Computed values

crystal & case & method & remark & distance from the attacked Sn to the leaving O [Å] & distance from the attacked Sn to the molecule's O [Å] & distance from the molecule's O to the transferred H [Å] & distance from the leaving O to the transferred H [Å] \\
\hline
amorphous SnO2 & reaction Sn-O + H2O → Sn-OH + H-O of one molecule with one Sn-O bond, at one 1.97 Å bond picked for a low product, with the attacked Sn bonded to 5 O, and the leaving O to 2 Sn at an angle of 142° to the bond, with the molecule beside it, before it reacts & r2SCAN+rVV10 & a learned potential made the glass; other bonds change too & 1.97 & 2.45 & 0.99 & 2.75 \\